formula  case  method  remark  core-level Co 2p3/2 binding energy (from the Fermi level, calibrated to one measured line) [eV]
pristine Co(0001)  surface Co atom (bonded to 9 Co, and to 2 C of the adsorbate; 0.1 Å above the adsorbate-free surface's top heavy atom) beside intact adsorbed aniline, at a coverage of 1.19/nm²  r2SCAN ΔSCF on r2SCAN+rVV10 geometries  its lab check passed, but had no case like this; its calibration, in a metal, may not carry over; about the mean of a spin-split line  778.34